DFT results

Calculations on Al$_{9}$Nb$_{3}$Ti$_{4}$ (P4/mmm) with r2SCAN meta-GGA yield a density of states within about 0.4 eV of the Fermi level of 0.581 states/eV per atom.